First-principles data

Crystal  Symmetry  Functional  Volume scaling exponent of the magnetic moment  Bulk modulus B [GPa]
tetragonal AlNi2V  P4/mmm  DFT-r2SCAN  0.97  185
TaMnCo4  F-43m  DFT-r2SCAN  0.95  201
orthorhombic F11SrTa2  Ibam  DFT-r2SCAN  0.02  57.6
hexagonal Mn3Ni  P63/mmc  DFT-r2SCAN  0.65  112
Ta4Co4Si7  I4/mmm  DFT-r2SCAN  14.9  235
Ti3P  P42/n  DFT-r2SCAN  8.24  150
tetragonal CaIn2Y2  P4/mbm  DFT-r2SCAN  -0.28  51.2
orthorhombic Cu2MnS3  Fdd2  DFT-r2SCAN  0.98  77.1
tetragonal O6RuSr2Zn  I4/m  DFT-r2SCAN  0.05  149
orthorhombic LaSi2Sr  Cmcm  DFT-r2SCAN  2.13  45.9
hexagonal B6VY2  P6/mmm  DFT-r2SCAN  3.04  179
cubic Fe3NiO12Sr4  Im-3m  r²SCAN+U  0.59  150